Simulation summary

* Pt5GaP (P4/mmm), (101) surface, ending in Pt over Pt and Pt: DFT (r2SCAN) work function 4.97 eV
* Cd$_{4}$BeS$_{5}$ (I$\bar{4}$), N$_{\mathrm{S}}$ center, 8g (0.08, 0.82, 0.79), in the defect's most favourable growth limit: r²SCAN with HSE06 band edges (remark: further charges may be stable) defect formation energy at mid-gap 2.93 eV
* La$_{2}$N (R$\bar{3}$m): r²SCAN+rVV10 exfoliation energy 86.6 meV Å⁻², exfoliation energy 346 meV atom⁻¹, single-layer electronic density of states at the Fermi energy 0.51 per eV per atom, work function W of the 2D sheet 3.38 eV, monolayer thickness t (top to bottom atomic plane) 2.81 Å
* Ba$_{3}$Sc$_{2}$O$_{6}$(101) surface (I4/mmm), top layer ScO, then O, from the bulk band edges: hybrid DFT (HSE06) EA 1.45 eV
* Ag$_{3}$TiSe$_{4}$(110) surface (P$\bar{4}$3m), top layer 2 Ag, then Se and, on the other side, top layer Se, then AgTiSe$_{2}$: r²SCAN+rVV10 mean surface excess energy per unit area 0.59 J m-2, mean surface stress (f$_{xx}$ + f$_{yy}$)/2 (tension positive) 0.2 N/m
* Sc$_{5}$SbSe$_{5}$(010) surface (C2/m), top layer Sc$_{5}$SbSe$_{5}$, then Sc$_{5}$SbSe$_{5}$: DFT (r2SCAN) Δz of surface Sb (positive away from the slab center) 0.41 Å
* CoNbO$_{4}$ (C2/m), N$_{\mathrm{O}}$ center, chemical potentials from equilibrium with the compound's decomposition products, position 4i, (x, y, z) = (0.26, 0, 0.64): r²SCAN with HSE06 band edges defect formation energy at mid-gap 3.84 eV
* MnP-type zirconium monotelluride(101) surface, top layer Te, then Te and 2 Zr: DFT (r2SCAN) mean in-plane tensile surface stress 1.9 N/m
* KAs$_{4}$O$_{6}$(N$_{3}$) (P6/mmm), (11$\bar{2}$0) slab, top layer a half-occupied layer of O, then KAs$_{4}$O$_{2}$N$_{3}$: DFT (r2SCAN) Δz of surface O (positive away from the slab center) -0.48 Å
* triclinic EuMo$_{6}$S$_{8}$(010) surface, top layer S, then MoS: DFT (r2SCAN) work function 5.45 eV
* orthorhombic-I hafnium oxide(010) surface, top layer O, then Hf, O and O: DFT (r2SCAN) calculated energy gap at the surface 4.34 eV
* NiAl$_{2}$O$_{4}$ (nickel aluminate) (Imma): r²SCAN+U nearest-neighbour Al–O distance 1.90 Å, nearest-neighbour Ni–O distance 1.95 Å
* Sn6SiO8 (F-43m), (110) surface, ending in 2 Sn over O, from the bulk band edges: hybrid DFT (HSE06) ionization potential 5.31 eV
* Rb4CdBr6 (R-3c), (10-11) surface, ending in Br over half a plane of Rb and Rb, from the bulk band edges: r²SCAN+rVV10 ionization potential 5.81 eV
* Hf$_{2}$ON$_{2}$ (P1), Vac$_{\mathrm{N}}$ center, position 1a, x/a = 0.98, y/b = 0.2, z/c = 0.92: DD-RSH-CAM (remark: further charges may be stable) (+2/+3) level relative to the valence band maximum 1.55 eV, (+2/+3) level's depth below the conduction band minimum 2.00 eV, (+1/+2) level relative to the valence band maximum 2.14 eV, (+1/+2) level's depth below the conduction band minimum 1.41 eV
* Ba$_{2}$YTaO$_{6}$ (barium yttrium tantalate) (Fm$\bar{3}$m), Vac$_{\mathrm{Ba}}$ center: r²SCAN with HSE06 band edges (remark: further charges may be stable; The perfect crystal gains by a distortion that a defect or a carrier set off in another calculation, so it is probably unstable at 0 K, and these numbers are for the undistorted form) (-1/+2) level relative to the valence band maximum 0.32 eV, (-1/+2) level's depth below the conduction band minimum 4.64 eV, (-2/-1) level relative to the valence band maximum 0.82 eV, (-2/-1) level's depth below the conduction band minimum 4.14 eV